Computed values

At the RPBE on r2SCAN geometries level, the recoil ejection of Cl from the surface of Si(111), with one H on each top Si atom, then modified (H replaced by Cl: 5.2 per nm²) (kick along the outward normal to the Cl atom, which has 1 Cl-Si bond to the surface and is outermost, 1.15 nm² cell at 0 K) (remark: the same calculation in r2SCAN missed its lab check on differences between elements' cohesive energies) shows a frozen-atom removal energy (to take neutral Cl far away with every atom frozen) of 3.78 eV. At the r2SCAN meta-GGA level, the recoil ejection of GeH2 from the surface of H-passivated Si₀.₅Ge₀.₅(100)-2×1 (one H on every dimer atom) after an uptake of 1.6 HCl/nm² (kick along the outward normal to the group GeH2 as a whole, which has 1 Ge-Ge and 1 Ge-Si bonds to the surface and whose Ge lies 1.82 Å below the highest atom, 1.22 nm² cell at 0 K) (remark: not checked against measurements) shows a frozen-atom removal energy (to take neutral GeH2 far away with every atom frozen) of 4.37 eV. At the RPBE on r2SCAN geometries level, the recoil ejection of SiH from the surface of α-cristobalite SiO2(101) with 4.9 Si-H per nm² (kick along the outward normal to the group SiH as a whole, which has 3 Si-O bonds to the surface and whose Si lies 1.35 Å below the highest atom, 1.63 nm² cell at 0 K) (remark: not checked against measurements) shows a frozen-atom removal energy (to take neutral SiH far away with every atom frozen) of 15.01 eV. According to PBEsol on r2SCAN geometries, the recoil ejection of O from the surface of (100) surface of TiN, initially bare, with 1.4 oxygen atoms added per square nanometer (0.71 nm² slab at 0 K, outermost O launched along the outward normal, 1 bond to substrate Ti) (remark: not checked against measurements; may be of another electronic state than r2SCAN's) has a frozen-atom removal energy (to take neutral O far away with every atom frozen) of 8.01 eV.